Simulation summary

| compound | symmetry | case | method | remark | result |
|---|---|---|---|---|---|
| CoSi₂ | Fm3̄m | vacancy-mediated Au diffusion, substituting for Si, as a complex with a vacant Si site | DFT (r2SCAN) | not checked against measurements; activation energies built on it missed their lab check | migration barrier (in all three dimensions) 1.54 eV; top of the highest hop in which the guest moves (above the lowest guest-vacancy pair) 1.54 eV |
| wurtzite GaN with In on 8.33% of the cation sites | - | (0001) film at -2% biaxial strain, one quasi-random Ga44In4N48 cell | DFT (PBEsol) | not checked against measurements | lattice constant a 3.148 Å; lattice constant c 5.283 Å |